Computed values

At the GGA-PBEsol level, CoMoNbTi [Imm2, no. 44] shows a volume of 14.7 Å³ per atom.
According to r²SCAN, the (110) facet of Ag$_{2}$Ca$_{3}$Ba$_{2}$ [C2/m, no. 12] (film 12.6 angstroms in thickness) has a calculated band gap of 0.00 eV.
At the PBEsol+SOC level, a neutral Al vacancy (next to 1 P and 3 Sb) in InAl3P3Sb [R3m] (32-atom cell) shows a calculated gap between filled and empty levels of 0.000 eV.
At the r²SCAN+D3(BJ)-ATM level, Sn$_{3}$Rh$_{2}$RuMg$_{3}$ [P$\bar{6}$2m, no. 189] shows a volume of 17.7 Å³ per atom.
At the GGA-PBEsol level, a B atom occupying a C lattice site (site 2 of 2) in Ti$_{8}$C$_{3}$N$_{4}$ [C2/m, no. 12] (1 out of 6) shows a density of states within about 0.4 eV of the Fermi level of 0.329 states/eV per atom.
At the GGA-PBEsol level, Zr$_{2}$Hf$_{2}$SiC$_{2}$ [Cmcm, no. 63] shows a density of states within about 0.4 eV of the Fermi level of 0.458 states/eV per atom, a shear modulus (Hill average) of 106.1 GPa, a Young's modulus (Hill average) of 265.7 GPa, a highest zone-centre vibration of the computed cell of 579.8 cm⁻¹, an energy of mixing from Zr4SiC2 and Hf4SiC2 in the Cmcm structure of 17.55 meV/atom and a Poisson's ratio (Hill average) of 0.252.
At the HSE level, a neutral Sb vacancy (site 2 of 2) in Ga$_{6}$P$_{3}$AsSb$_{2}$ [P3m1, no. 156] (36-atom supercell) (remark: doubtful: the moment doesn't fit the electron count, so bands are partly filled on this k-mesh) shows a net spin moment of the cell of 1.173 μB and a largest spin moment on one atom of 0.158 μB.
At the r²SCAN level, a P atom occupying a C lattice site (site 4 of 4) in V$_{3}$Ta$_{4}$C$_{7}$ [R$\bar{3}$m, no. 166] (doped with 14.3% phosphorus) shows a density of states within about 0.4 eV of the Fermi level of 0.484 states/eV per atom.
According to r²SCAN+D3(BJ), a 2D form of Mo$_{3}$W$_{2}$S$_{6}$Se$_{4}$ [Cm, no. 8] (1L) has an ionization potential of 5.79 eV.
At the revTPSS level, TlHfS2Cl [P21/m] (remark: doubtful) shows a hole mass (harmonic mean over directions) of 1.080 m_e.
At the HSE level, Sn at the Ge position in strontium palladium copper germanide (SrPdCuGe2) [I-4m2, No. 119] (site fraction 1/10) shows a density of states within about 0.4 eV of the Fermi level of 0.360 states/eV per atom.
According to HSE, MgLa2Pt3Zn4 [P-4m2] has a density of states within about 0.4 eV of the Fermi level of 0.434 states/eV per atom.
According to GGA-PBEsol, Ga$_{4}$Pt$_{3}$IrLa$_{2}$ [C222, no. 21] has a density of states within about 0.4 eV of the Fermi level of 0.565 states/eV per atom.
According to sX-LDA, a 2D form of InSiTe$_{3}$ has an electron affinity of 4.54 eV.
At the rVV10 level, a Sb atom occupying a Te lattice site (6-fold site) in Bi2Te3-type indium(III) telluride (1 out of 21) shows a substitution energy of 0.72 eV.
At the LDA level, MnCu$_{4}$Te$_{4}$ [I$\bar{4}$2m, no. 121] shows a net moment of 0.37 μB per atom.
At the PET-OMAD-S (machine-learned potential) level, Pd8Ag5Au [C2/m] shows a shear modulus (Hill average) of 47.65 GPa, a Young's modulus (Hill average) of 129.6 GPa, a highest zone-centre vibration of the computed cell of 208.4 cm⁻¹, an energy of mixing from Pd4Au3 and Pd4Ag3 in the Immm structure of -2.112 meV/atom, a Poisson's ratio (Hill average) of 0.360 and a longitudinal speed of sound in a polycrystal of 4.222 km/s.
At the r²SCAN level, a Pb atom occupying an Ag lattice site in AgPt$_{3}$La$_{4}$ [Pmm2, no. 25] (1 out of 4) shows a density of states within about 0.4 eV of the Fermi level of 0.734 states/eV per atom.
At the HSE level, a Cd atom occupying a Si lattice site (site 2 of 2) in 4H-silicon carbide (1 out of 16) shows a net spin moment of the cell of 0.000 μB and a largest spin moment on one atom of 0.000 μB.
At the LDA level, gallium(III) telluride (Ga$_{2}$Te$_{3}$) [I4$_{1}$md, no. 109] shows a calculated widest gap near the Fermi level of 0.918 eV and a calculated gap between filled and empty levels of 0.918 eV. Experiment gives Ga2Te3 (sphalerite type, F-43m) a band gap of 1.1 eV.
At the GGA-PBEsol level, neutral antisite La on the Y sublattice (site 3 of 5) in ZrY$_{14}$La [P4/mmm, no. 123] (supercell size: 32 atoms, reference: pure elements) shows a defect formation energy of 0.03 eV.
According to PBEsol+D3(BJ)-ATM, the (101) facet of U$_{2}$N$_{2}$Te [I4/mmm, no. 139] (film 3.7 angstroms in thickness) has a calculated band gap of 0.00 eV.
At the HSEsol level, the (110) facet of AlNiS$_{2}$ [I$\bar{4}$2d, no. 122] (film 7.3 angstroms in thickness) shows a net moment of 0.25 μB per atom.
According to PBEsol+DMFT, an Ir atom occupying a Fe lattice site in AlFe$_{2}$Mn [I4/mmm, no. 139] (1 out of 16) has a largest lasting moment of a d shell in the paramagnet of 2.420 μB and a largest instantaneous moment of a d shell of 2.851 μB.
According to HSE, Fe2Pt2PdNi3 [C2/m] has a net moment of 1.37 μB per atom.
According to r²SCAN, hexagonal gadolinium indate has a calculated widest gap near the Fermi level of 2.365 eV and a calculated gap between filled and empty levels of 2.365 eV.
According to GGA-PBEsol, the (110) surface of ZnSn4 [Ccce] (11.3 Å film) has a work function of 4.16 eV.
According to HSE, the (100) facet of Ga$_{3}$CoHf$_{3}$ [C2/m, no. 12] (film 9.3 angstroms in thickness) has a work function of 3.84 eV.
According to BEEF-vdW, σ-Ni2P2O7 [P21/c] (remark: not the ground state) has a largest spin moment on one atom of 1.653 μB.
According to r²SCAN, Rh$_{7}$Nb$_{3}$ [C2/m, no. 12] has an energy of formation of -0.54 eV per atom.
At the HSE level, the (010) facet of Cu$_{2}$Ba$_{3}$O$_{5}$ [Immm, no. 71] (film 4.0 angstroms in thickness) shows a calculated smallest direct gap of 0.641 eV.
According to HISS, the (11$\bar{2}$0) facet of UKF$_{6}$ [R$\bar{3}$, no. 148] (film 3.8 angstroms in thickness) has a net moment of 0.12 μB per atom.